According to r²SCAN, Sr6ThO8 (space group Fm-3m) has a magnetization M of 0.00 μB per atom.
According to HSE06, F7GeIn (space group P-1, triclinic) has a computed E_g of 5.75 eV.
According to r2SCAN+rVV10, CuNbMo2Se6 (space group P63/mcm) has a crystal density of 7.09 g/cc, a formation energy with respect to competing phases of 45 meV/atom and an energy of cohesion of 4.63 eV per atom.
According to r²SCAN, Mg3N7Sc5 (space group R3m, rhombohedral) has a crystal density of 3.64 g/cc, a formation energy with respect to competing phases of 178 meV/atom and an energy of cohesion of 5.50 eV per atom.
At the r2SCAN+rVV10 level, Ag7CdGdSe8Sn3Te4 (space group P1, triclinic) (remark: the magnetic order is undecided) shows a maximum atomic magnetic moment μ_max of 6.97 μB, a J_s of 0.12 T and a magnetic energy difference ΔE = E_other − E_FM (lowest-energy other order) of 0.0 meV per magnetic atom.
According to r2SCAN+rVV10, InS2Sb2Se4Zn (space group P21/m, monoclinic) has a volume per atom of 25.6 A^3/atom.
At the r²SCAN level, CDy2F2 (space group P-3m1, trigonal) (remark: 4f levels left out) shows a computed E_g of 1.37 eV.
At the r²SCAN level, the (11-20) surface of WMo2C2O2 (space group R-3m) shows a workfunction of 4.71 eV.
At the r²SCAN level, AlNY3 (space group Pm-3m, cubic) shows a volume per atom of 21.7 A^3/atom.
According to r2SCAN+rVV10, indium (space group Cmcm, orthorhombic) has a crystal density of 7.33 g/cc, an energy of cohesion of 2.65 eV per atom and a N(E_F) of 0.407 per eV per atom. Experiment gives In (A6, I4/mmm) a density of 7.31 g/cm³ (298 K). Experiment gives In (tetragonal, I4/mmm) a cohesive energy of 2.52 eV per atom.
According to r2SCAN+rVV10, silver aluminum sulfide (space group Pmc21, orthorhombic) has a crystal density of 3.94 g/cc and an energy of cohesion of 4.15 eV per atom. In the lab, AgAlS2 (chalcopyrite, I-42d) shows a density of 3.94 g/cm³.
According to LDA against the same mixture, Al20GaV2 (space group Fd-3m, cubic) (compare: mixture) has an energy above the competing phase assemblage in the local-density approximation of 8 meV/atom.
According to PBEsol, Al5GeP4 (space group I-4m2, tetragonal) has a formation energy per atom of -0.40 eV per atom.
According to r²SCAN, the (013) surface of MoPt2-type VPt2 (space group Immm) has a surface energy of 2.07 J/m^2.
According to r2SCAN+U, Al3Bi4FeO12 (space group R3c, rhombohedral) has a formation energy per atom of -2.13 eV per atom.
According to r2SCAN+rVV10, CaKSrTe4Y (space group Imma, orthorhombic) has a magnetization M of 0.00 μB per atom.